Formula; Symmetry; Case; Theory; Theoretical smallest direct gap [eV]
Mo4WS5Se5; Cm; two-dimensional (2D) nanosheet, 2-layer; EV93; 1.389